{"formula": "trigonal RuRh2", "sg": "P-3m1, #164", "xc": "PET-OMat-S (machine-learned potential)", "V/N [Å³/atom]": 14.0}
{"formula": "rhombohedral Al4NP2As", "sg": "R3m, #160", "xc": "r2SCAN0", "V/N [Å³/atom]": 18.1}
{"formula": "BaSrAg2Ga2", "sg": "P-3m1", "xc": "MACE-MPA-0 (machine-learned potential)", "V/N [Å³/atom]": 28.3}
{"formula": "monoclinic FrPtClF5", "sg": "Cm, #8", "xc": "HSE06 hybrid DFT", "remark": "doubtful: it relaxed to a cell whose proportions differ from the given one's by over 8%", "V/N [Å³/atom]": 22.8}